Simulation summary

Compound & Symmetry & System & Method & Remark & Formation energy [eV] \\
\hline
Pt₇PdGe₂Si₆ & No. 6 & neutral Ge vacancy (V_{Ge}) (next to 6 Pt and 2 Si), supercell size: 32 atoms, reference: pure elements & r2SCAN+SOC & doubtful: it includes the strain energy of another functional's geometry & 0.50 \\